Computed values

W2Re in Fmmm, (001) biaxial strain, ε = +2%
functional: GGA-PBEsol
largest Re–ligand distance in the first coordination shell: 2.769 angstrom
strain along the (001) plane normal: -1.772 %

MoReS2Te2 in Pm, at 4 GPa
functional: PBE+D3(BJ)
largest Re–ligand distance in the first coordination shell: 2.823 angstrom
ΔV/V: -6.254 %